According to PBEsol, HfCo2P2 (I4/mmm) has a DOS within ~0.2 eV of E_F of 0.490 states/eV per atom, a spin polarization ratio near the Fermi energy of -9.10 %, a largest local spin magnetic moment μ_spin of 0.454 Bohr magnetons, a magnetocrystalline anisotropy energy E_MCA (positive favors an easy axis) of 0.030 meV/atom, a uniaxial magnetocrystalline anisotropy constant K_u (positive for easy axis) of 0.397 MJ/m³ and an orbital contribution to the magnetic moment of the most magnetic element of 0.021 Bohr magnetons.
According to mBEEF, ScCd2Zn (Fm-3m) has a DOS within ~0.2 eV of E_F of 0.337 states/eV per atom and an average electron speed at the Fermi level of 7.652 10⁵ m/s.
According to r2SCAN, VPd5As (P4/mmm) has a DOS within ~0.2 eV of E_F of 0.460 states/eV per atom, a spin polarization ratio near the Fermi energy of 59.00 %, a largest local spin magnetic moment μ_spin of 2.071 Bohr magnetons and an orbital contribution to the magnetic moment of the most magnetic element of 0.010 Bohr magnetons.
At the WC level, NaRuS2 (P-3m1) shows a DOS within ~0.2 eV of E_F of 1.074 states/eV per atom and an average electron speed at the Fermi level of 1.929 10⁵ m/s.
At the r2SCAN level, WPd2Pt (I4/mmm) shows a DOS within ~0.2 eV of E_F of 0.520 states/eV per atom and an average electron speed at the Fermi level of 5.097 10⁵ m/s.
At the HSE06+D3(BJ) level, Zr2TaTe6 (C2/m) shows a DOS within ~0.2 eV of E_F of 0.329 states/eV per atom.
At the SCAN level, niobium shows a DOS within ~0.2 eV of E_F of 1.488 states/eV per atom and an average electron speed at the Fermi level of 5.758 10⁵ m/s.
According to HSE06, Hf3Co2Cu3 (P-62m) has a DOS within ~0.2 eV of E_F of 0.459 states/eV per atom.
At the PBEsol level, Zr4Cr2IrRh (P4/mmm) (on the lattice of Nb4Cr2IrRh) shows a DOS within ~0.2 eV of E_F of 0.824 states/eV per atom, a spin polarization ratio near the Fermi energy of -4.62 % and a largest local spin magnetic moment μ_spin of 0.392 Bohr magnetons.
At the r2SCAN level, ZrPd2NiSi4 (Pm) shows a DOS within ~0.2 eV of E_F of 0.348 states/eV per atom.
According to TPSS, FeAlGe (I4mm) has a DOS within ~0.2 eV of E_F of 0.214 states/eV per atom, an average electron speed at the Fermi level of 4.998 10⁵ m/s, a spin polarization ratio near the Fermi energy of 94.75 % and a largest local spin magnetic moment μ_spin of 1.141 Bohr magnetons.
According to PBEsol, TaRh2 (Cmmm) has a DOS within ~0.2 eV of E_F of 0.497 states/eV per atom.
According to LAK, Ba2AgCd4Al3 (P-4m2) has a DOS within ~0.2 eV of E_F of 0.418 states/eV per atom.
At the MS2 level, TiVB2 (Pmc21) shows a DOS within ~0.2 eV of E_F of 0.425 states/eV per atom.
According to r2SCAN, L12-ordered Au3Cu (+2% biaxial strain in the (111) plane, other dimensions held) (remark: doubtful) has a DOS within ~0.2 eV of E_F of 0.322 states/eV per atom, an average electron speed at the Fermi level of 9.173 10⁵ m/s and a strain energy of 12.04 meV/atom.
According to r2SCAN, Zr6CuSn (Pm-3) has a DOS within ~0.2 eV of E_F of 0.683 states/eV per atom, a G_Hill of 56.59 GPa, a Young's modulus E in the Hill approximation of 143.8 GPa, an elastic constant C11 of 205.3 GPa, an elastic constant C12 of 53.99 GPa and an elastic constant C44 of 46.52 GPa.
According to r2SCAN-L, ScPt5In2 (I4/mmm) has a DOS within ~0.2 eV of E_F of 0.266 states/eV per atom.
At the HSE06 level, YPt2Ge2 (P4/nmm) (at 6 GPa) shows a DOS within ~0.2 eV of E_F of 0.364 states/eV per atom.
At the HSE06 level, MgTl2P2 (P63/mmc) shows a DOS within ~0.2 eV of E_F of 0.098 states/eV per atom.
At the BLYP level, AgHgCdSiS4 (I-4) shows a DOS within ~0.2 eV of E_F of 0.529 states/eV per atom.
At the r2SCAN level, CdIn5Zn2 (I4/mmm) (remark: doubtful) shows a DOS within ~0.2 eV of E_F of 0.437 states/eV per atom.
At the LDA level, Cd6Zn (R-3) (remark: doubtful) shows a DOS within ~0.2 eV of E_F of 0.382 states/eV per atom.
At the r2SCAN level, Sc3As2S (P-3m1) shows a DOS within ~0.2 eV of E_F of 0.299 states/eV per atom, a G_Hill of 64.82 GPa, a Young's modulus E in the Hill approximation of 158.0 GPa, an elastic constant C11 of 175.2 GPa, an elastic constant C12 of 47.39 GPa and an elastic constant C13 of 59.19 GPa.
According to PBEsol, ordered Nb2In0.5Ga0.5C (P-6m2) (-0.8% biaxial strain in the (0001) plane) has a DOS within ~0.2 eV of E_F of 0.426 states/eV per atom, a strain energy of 1.804 meV/atom and a mean in-plane stress σ_∥ (positive = tensile) of -2.484 GPa.